gas-phase protolysis Rh(cod)Cp + HI → Rh(cod)I + CpH, cod: 1,5-cyclooctadiene
functional: ωB97X-D3(BJ)
r(Rh–I) for the bond formed in the first product: 2.56 Å
Mayer bond index for the Rh-I bond formed in the first product: 0.90
q_Rh (Hirshfeld, product 1): 0.31 e
d(H–C) of the new bond in the second product: 1.11 Å
Mayer's bond order for the new hydrogen-carbon bond in the second-listed product: 0.92